DFT results

Calculations on a sulfur atom occupying an oxygen lattice site ($\mathrm{S_{O}}$) in Hf$_{6}$O in C2/m, No. 12 (1/4 substitution) with r2SCAN (remark: doubtful) yield a ΔE$_{sub}$ of 3.27 eV.
With PBEsol, we obtain for a bromine atom occupying a chlorine lattice site ($\mathrm{Br_{Cl}}$) (site 2 of 2) in KLaIn$_{2}$Cl$_{6}$ in R3, No. 146 (1/18 substitution) a ΔE$_{sub}$ of 0.33 eV.
With PET-OMat-S (machine-learned potential), we obtain for Sn substituting for Sb (site 6 of 6) in InAl5Sb6 in Pm (1 in 12) a ΔE$_{sub}$ of 0.84 eV.
Calculations on Mo substituting for Nb (site 3 of 3) in Ta7Nb5 in Cmmm (1 in 10) with PET-MAD-S 1.6 (machine-learned potential) yield a ΔE$_{sub}$ of -0.28 eV.
With r2SCAN, we obtain for Pd substituting for Co in WMoRu5Co in Amm2 (1 in 4) a ΔE$_{sub}$ of -0.32 eV.
Calculations on a bismuth atom occupying an antimony lattice site ($\mathrm{Bi_{Sb}}$) in Hf$_{2}$GeSb in R3m, No. 160 (1/13 substitution) with r2SCAN yield a ΔE$_{sub}$ of 0.78 eV.
With SevenNet-l3i5 (machine-learned potential), we obtain for a molybdenum atom occupying a titanium lattice site ($\mathrm{Mo_{Ti}}$) in TiRu$_{2}$NiAl$_{2}$ in P4mm, No. 99 (1/4 substitution) a ΔE$_{sub}$ of 0.93 eV.
Calculations on Nb substituting for Zr (next to 4 Hf, 4 Zn and 4 Zr) in HfZr4Zn3 in P4/mmm (1 in 16) with PET-OMAD-S (machine-learned potential) (remark: doubtful: it relaxed to a cell whose proportions differ from the given one's by over 8%) yield a ΔE$_{sub}$ of 0.46 eV.
With r2SCAN, we obtain for a bismuth atom occupying a titanium lattice site ($\mathrm{Bi_{Ti}}$) in ilmenite-type NiTiO$_{3}$ (1/8 substitution) (remark: not the ground state) a ΔE$_{sub}$ of 8.17 eV.
With N12, we obtain for a lithium atom occupying a zinc lattice site ($\mathrm{Li_{Zn}}$) (site 3 of 3) in Sr$_{5}$Zn$_{6}$ in C2/m, No. 12 (1/18 substitution) (remark: doubtful: it includes the strain energy of another functional's geometry) a ΔE$_{sub}$ of 0.38 eV.
With r2SCAN+SOC, we obtain for a lead atom occupying a germanium lattice site ($\mathrm{Pb_{Ge}}$) in tetragonal Cu$_{2}$CdGeSe$_{4}$ (1/8 substitution) (remark: doubtful: it includes the strain energy of another functional's geometry) a ΔE$_{sub}$ of 0.52 eV.
Calculations on a germanium atom occupying a phosphorus lattice site ($\mathrm{Ge_{P}}$) in MgHgSn$_{2}$P$_{4}$ in I$\bar{4}$, No. 82 (1/16 substitution) with r2SCAN+rVV10 yield a ΔE$_{sub}$ of 1.38 eV.
With PBEsol, we obtain for a beryllium atom occupying an aluminum lattice site ($\mathrm{Be_{Al}}$) in Ta$_{3}$Al$_{2}$C in P4$_{1}$32, No. 213 (1/8 substitution) a ΔE$_{sub}$ of 0.48 eV.
With PET-OMat-S (machine-learned potential), we obtain for a hafnium atom occupying a titanium lattice site ($\mathrm{Hf_{Ti}}$) in Ti$_{2}$Rh$_{4}$Ni$_{2}$B in I4/mmm, No. 139 (1/8 substitution) a ΔE$_{sub}$ of -0.69 eV.
With PET-OMat-S (machine-learned potential), we obtain for a silicon atom occupying a germanium lattice site ($\mathrm{Si_{Ge}}$) (3-fold site) in La$_{2}$Pt$_{2}$Ge$_{3}$ in P2$_{1}$/m, No. 11 (1/12 substitution) a ΔE$_{sub}$ of -0.30 eV.
Calculations on a lead atom occupying an antimony lattice site ($\mathrm{Pb_{Sb}}$) in SnSbAs$_{2}$ in R3m, No. 160 (1/7 substitution) with r2SCAN+rVV10 yield a ΔE$_{sub}$ of -0.18 eV.
Calculations on La substituting for Ba (next to 12 Ba) in Ba3Sr in P-6m2 (1 in 27) with r2SCAN yield a ΔE$_{sub}$ of 0.66 eV.
With HSE06, we obtain for an iron atom occupying a nickel lattice site ($\mathrm{Fe_{Ni}}$) (next to 8 Ni and 5 Si) in IrNi$_{3}$Si$_{2}$ in Pmc2$_{1}$, No. 26 (1/12 substitution) a ΔE$_{sub}$ of 0.49 eV.
Calculations on O substituting for F in Rb2ZrF6 in P-3m1 (1 in 18) with PBEsol yield a ΔE$_{sub}$ of 4.15 eV.
Calculations on a copper atom occupying a cobalt lattice site ($\mathrm{Cu_{Co}}$) in CoNiAs in F$\bar{4}$3m, No. 216 (1/8 substitution) with r2SCAN (remark: doubtful) yield a ΔE$_{sub}$ of -0.04 eV.
Calculations on a tungsten atom occupying a titanium lattice site ($\mathrm{W_{Ti}}$) in HfTiCu$_{2}$Ge$_{4}$ in P4mm, No. 99 (1/4 substitution) with r2SCAN+SOC (remark: doubtful: it includes the strain energy of another functional's geometry) yield a ΔE$_{sub}$ of 1.77 eV.
With r2SCAN, we obtain for a germanium atom occupying a manganese lattice site ($\mathrm{Ge_{Mn}}$) in CuMn$_{2}$S$_{4}$ in I4$_{1}$/amd, No. 141 (1/8 substitution) a ΔE$_{sub}$ of 1.66 eV.
Calculations on a magnesium atom occupying a hafnium lattice site ($\mathrm{Mg_{Hf}}$) (4-fold site) in Hf$_{3}$Si$_{2}$ in P4/mbm, No. 127 (1/24 substitution) with PBEsol yield a ΔE$_{sub}$ of 1.19 eV.
Calculations on a phosphorus atom occupying an arsenic lattice site ($\mathrm{P_{As}}$) in Sc$_{4}$AsTe$_{3}$ in Cmmm, No. 65 (1/4 substitution) with HSE06 yield a ΔE$_{sub}$ of -0.42 eV.